wurtzite ZnO [P63mc], K on Zn's site, charge -1 by DFT-HSE06 -> d(K–O) for the 3 closest O atoms 2.38 Å, k_stretch(K–O) for the 3 nearest O atoms 4.6 eV/Å², distance between K and its 4th closest O neighbour 2.44 Å, K–O stretching force constant for the 4th nearest O atom 3.7 eV/Å²